Simulation summary

GeO4PbSr2 (space group #25); r2SCAN; mean distance from Pb to its 2 nearest neighbours 2.084 Å